Simulation summary

| Formula | Space group | Case | Functional | Electronic DOS in a window of about ±0.2 eV centered on the Fermi energy [states/eV per atom] |
|---|---|---|---|---|
| orthorhombic Mg4La2PtPd(010) slab | Amm2, No. 38 | d_slab = 10.7 Å | HISS | 0.610 |
| tetragonal ScAuAg(110) slab | I4mm, No. 107 | d_slab = 9.9 Å | TM | 0.602 |